Simulation summary

compound; space group; system; method; remark; result
magnesium titanium indium sulfide Mg2TiIn3S8; R-3m, no. 166; neutral Ti on the Mg site (Ti_Mg), 28-atom supercell; DFT-PBEsol; doubtful: the moment doesn't fit the electron count, so bands are partly filled on this k-mesh; "density of states N(E) averaged over approximately EF ± 0.4 eV 0.380 states/eV per atom; near-EF spin polarization 52.39 %; total magnetic moment per cell 3.51 Bohr magnetons; largest local magnetic moment (spin contribution) 0.876 Bohr magnetons"
intermetallic Rh2Al5; P6_3/mmc, no. 194; -; HSE12; -; density of states N(E) averaged over approximately EF ± 0.4 eV 0.098 states/eV per atom
Y9Cu2Pd22Au3; P1; middle pair; hybrid DFT (HSE06); -; density of states N(E) averaged over approximately EF ± 0.4 eV 0.282 states/eV per atom
hafnium zirconium niobium sulfide Hf2Zr2NbS10; P3m1, no. 156; neutral S monovacancy (V_S) (site 1 of 10), 45-atom supercell; DFT (r2SCAN); -; density of states N(E) averaged over approximately EF ± 0.4 eV 0.331 states/eV per atom
intermetallic AuCu4Sn3; Pmm2, no. 25; -; DFT-PBEsol; -; density of states N(E) averaged over approximately EF ± 0.4 eV 0.412 states/eV per atom
intermetallic PdNiGa; P4/nmm, no. 129; -; BEEF-vdW; -; density of states N(E) averaged over approximately EF ± 0.4 eV 0.695 states/eV per atom
intermetallic MnFe5Co6; Immm, no. 71; neutral B interstitial (B_i), 24-atom supercell; DFT (r2SCAN); -; "density of states N(E) averaged over approximately EF ± 0.4 eV 0.370 states/eV per atom; near-EF spin polarization -21.60 %; total magnetic moment per cell 56.12 Bohr magnetons; largest local magnetic moment (spin contribution) 3.144 Bohr magnetons"
palladium selenide Pd3Se4; R-3m, no. 166; neutral Se monovacancy (V_Se) (site 1 of 2), 28-atom supercell; optB88-vdW; -; density of states N(E) averaged over approximately EF ± 0.4 eV 0.494 states/eV per atom
intermetallic Pd3Ag13; Amm2, no. 38; Au substituting for Ag (Au_Ag) (site 4 of 7), 1-in-26 replacement; BEEF-vdW; -; density of states N(E) averaged over approximately EF ± 0.4 eV 0.259 states/eV per atom
intermetallic Co5Ni6Cu; Cmmm, no. 65; Fe substituting for Co (Fe_Co) (site 2 of 3), 1-in-15 replacement; r²SCAN+rVV10; -; "density of states N(E) averaged over approximately EF ± 0.4 eV 0.807 states/eV per atom; near-EF spin polarization -67.57 %; total magnetic moment per cell 41.48 Bohr magnetons; largest local magnetic moment (spin contribution) 3.051 Bohr magnetons"
hafnium gallium carbide Hf4GaC3; P6_3/mmc, no. 194; B substituting for C (B_C) (site 2 of 2), 1-in-18 replacement; DFT (r2SCAN); -; density of states N(E) averaged over approximately EF ± 0.4 eV 0.192 states/eV per atom
intermetallic CoNi2Cu3Al6; Cmmm, no. 65; neutral Al monovacancy (V_Al) (14-fold site), 24-atom supercell; DFT (LDA); -; "density of states N(E) averaged over approximately EF ± 0.4 eV 0.403 states/eV per atom; total magnetic moment per cell 0.002 Bohr magnetons; largest local magnetic moment (spin contribution) 0.001 Bohr magnetons"
CoLaBC; P4/nmm, no. 129; -; DFT-PBEsol; -; "density of states N(E) averaged over approximately EF ± 0.4 eV 0.938 states/eV per atom; near-EF spin polarization -25.10 %; largest local magnetic moment (spin contribution) 0.372 Bohr magnetons"
lanthanum palladium silicide La3Pd5Si; C2/m, no. 12; Ag substituting for Pd (Ag_Pd) (12-fold site), 1-in-20 replacement; DFT (r2SCAN); -; density of states N(E) averaged over approximately EF ± 0.4 eV 0.481 states/eV per atom
Mg9Si5; P63/m; -; HSEsol; -; density of states N(E) averaged over approximately EF ± 0.4 eV 0.046 states/eV per atom
indium tin telluride InSn3Te4; P4/mmm, no. 123; -; HSE12s; -; density of states N(E) averaged over approximately EF ± 0.4 eV 0.213 states/eV per atom